DFT results

Ba2Pt2In (C2/c) | r²SCAN | specific surface energy of the easiest face in its most favourable termination 0.51 J/m² | WF of the most easily formed facet in its most stable termination 2.34 eV
Y6NiGa3Ge2 (P21/m) | r²SCAN (remark: the magnetic order is undecided) | magnetic moment 0.12 μB per atom
Sr3InN3 (#176) | G0W0 with spin-orbit coupling | calculated E_gap 1.07 eV
Tl(IO3)(SeO4) (#2) | r²SCAN+rVV10 | shear elastic modulus 12 GPa | Young's modulus of elasticity 33 GPa
LiInSiO4 (#62) | r²SCAN | magnetic moment 0.00 μB per atom
Ca2La3Ge3 (10-10) (#193) | PBEsol | surface energy σ 0.93 J/m²
KTl3Cr2V2Cl10F2 (#1) | r²SCAN (remark: the magnetic order is undecided) | maximum atomic magnetic moment μ_max 3.35 μ_B | net magnetization 0.00 T | energy advantage of parallel spin alignment over the best alternative arrangement -83 meV per magnetic atom
W8Sb16O47S (#1) | HSEsol | E_form -1.68 eV atom⁻¹